First-principles data

[HSE06] CaSn2 in R-3m, #166: formation energy = -0.5 eV atom⁻¹
[r²SCAN] BaAl2Ge2 in I4/mmm, #139 (remark: doubtful: it relaxed to a cell whose proportions differ from the given one's by over 8%): near-Fermi-level density of states (DOS, window half-width ≈ 0.2 eV) = 0.181 states/eV per atom
[PBEsol] La6AlSb2, film, in (10-10) orientation,, around 7 Å in thickness, indices relative to the ordered structure's axes, outermost La exchanged for Nd: magnetization M = 1.2 μB/atom
[r²SCAN] Ba2LaNbO6 in C2/m, #12, Ag atom occupying a Nb lattice site, on 1 of 4 sublattice sites: ΔE_sub = 11.7 eV
[HSE06] GdRu4Sn6 in I-42m, #121: near-Fermi-level density of states (DOS, window half-width ≈ 0.4 eV) = 0.445 states/eV per atom, spin polarisation in the vicinity of the Fermi level = -2.31 %, highest spin magnetic moment among all atomic sites = 7.137 μ_B
[HSE06] CsVMo2O8(10-10) in P-3m1, #164, film thickness 9.8 Å: calculated band gap E_g = 2.5 eV
[r²SCAN] SrMgPdAg in R3m: formation energy = -0.4 eV atom⁻¹
[BLYP+D3] Sr2TeBr2 in R-3m, #166, neutral interstitial H, 35-atom simulation cell: total magnetic moment per cell = 1 μ_B, highest spin magnetic moment among all atomic sites = 0.394 μ_B
[PBEsol] Hf2Zr3Sb3 in P63/mcm, #193, Ti atom occupying a Hf lattice site, on 1 of 8 sublattice sites: near-Fermi-level density of states (DOS, window half-width ≈ 0.4 eV) = 0.857 states/eV per atom
[PBEsol] VFe4Ga3 in I4/mmm, #139, neutral Ga on the Fe site, 32-atom cell, μ_i = μ_i(pure element): energy of formation = 0.8 eV
[r²SCAN] chromium selenide bromide in P3m1, #156, neutral Se vacancy defect, 27-atom simulation cell: total magnetic moment per cell = 29 μ_B, highest spin magnetic moment among all atomic sites = 3.581 μ_B
[BLYP] BaAg6P2 in P4/mmm, #123, La atom occupying a Ba lattice site, on 1 of 4 sublattice sites: near-Fermi-level density of states (DOS, window half-width ≈ 0.4 eV) = 0.318 states/eV per atom
[PET-OMat-S (machine-learned potential)] BaYCuSe3 in P21/m: bulk elastic modulus = 43 GPa
[SG4] Ge3O4 in Pbam, (010) surface, 20.9 Å film: electron affinity = 3.8 eV
[LAK] Ta2VN3 in R32: near-Fermi-level density of states (DOS, window half-width ≈ 0.4 eV) = 0.055 states/eV per atom, formation energy referenced to the P-6m2 phases of TaN and VN = 8.402 meV atom⁻¹
[r²SCAN] TiAu2 in I4/mmm, Mg substituting for Au, 25% Mg (remark: doubtful: the cells may differ in a second way, such as a distortion that only some of them made, so their differences needn't come from the stated change): near-Fermi-level density of states (DOS, window half-width ≈ 0.4 eV) = 0.523 states/eV per atom, spin polarisation in the vicinity of the Fermi level = 45.76 %, total magnetic moment per cell = 1.93 μ_B, highest spin magnetic moment among all atomic sites = 0.988 μ_B
[r²SCAN] Au8Al(100) in C2/m, #12, film thickness 8.8 Å (remark: doubtful): near-Fermi-level density of states (DOS, window half-width ≈ 0.2 eV) = 0.306 states/eV per atom
[PET-OMAD-S+D3(BJ) (machine-learned potential)] Al3GaTe10 in P1, #1: polycrystalline shear modulus in the Voigt-Reuss-Hill approximation = 18.59 GPa, aggregate Young's modulus Y (VRH) = 46.33 GPa, maximum phonon frequency at Γ (simulation cell) = 364.2 cm-1, formation energy referenced to the C2/m phases of Al2Te5 and Ga2Te5 = 1.110 meV atom⁻¹, polycrystalline Poisson's ratio ν (Hill average) = 0.246
[TM] tiemannite (mercury selenide), Cr atom occupying a Hg lattice site, on 1 of 16 sublattice sites (remark: doubtful: it includes the strain energy of another functional's geometry): ΔE_sub = 0.4 eV
[r²SCAN] TiMnCoGe(110) in F-43m, #216, film thickness 6.1 Å (remark: doubtful): vacuum work function = 4.4 eV
[r2SCAN+rVV10] Co2PtNi2 in R-3m, (10-11) surface, 8.9 Å film: near-Fermi-level density of states (DOS, window half-width ≈ 0.2 eV) = 0.921 states/eV per atom, spin polarisation in the vicinity of the Fermi level = -65.29 %, highest spin magnetic moment among all atomic sites = 2.172 μ_B
[HISS+SOC] Pb3Sn2S4Se(100) in I4mm, #107, film thickness 4.2 Å: calculated band gap E_g = 2.0 eV
[HSE06] MoWRu6Ge8 in R3, #146: calculated band gap E_g = 0.0 eV
[HSE06] α-tantalum(311), film thickness 4.5 Å: calculated band gap E_g = 0.0 eV; vs measured: bulk Ta (Im-3m): band gap 0 eV (a metal, no gap)
[HSE06] Ta8Au(110) in I4/mmm, #139, film thickness 6.8 Å: vacuum work function = 4.8 eV
[r2SCAN+rVV10] ZrCoGe in P4/nmm, #129: near-Fermi-level density of states (DOS, window half-width ≈ 0.2 eV) = 0.769 states/eV per atom
[SOGGA] La2LuScO6 in P3m1, (11-20) surface, 7.4 Å film: electron affinity = 1.2 eV
[PBEsol] TaPd5Al4 in P4/mmm, #123: bulk elastic modulus = 183 GPa
[HISS] Ca2IrCuN in P4/mmm, #123, Sb atom occupying an Ir lattice site, on 1 of 6 sublattice sites: near-Fermi-level density of states (DOS, window half-width ≈ 0.4 eV) = 0.240 states/eV per atom
[HSE03] RuRh5Al6 in Immm, #71: near-Fermi-level density of states (DOS, window half-width ≈ 0.4 eV) = 0.136 states/eV per atom
[r2SCAN+D3(BJ)+SOC] Sc5SbSe4 in C2/m, #12, Te atom occupying a Se lattice site (site 1 of 2), on 1 of 12 sublattice sites: near-Fermi-level density of states (DOS, window half-width ≈ 0.4 eV) = 0.566 states/eV per atom
[r²SCAN] La2Pd2Ge(101) in P4/mbm, #127, film thickness 10.6 Å: near-Fermi-level density of states (DOS, window half-width ≈ 0.2 eV) = 0.514 states/eV per atom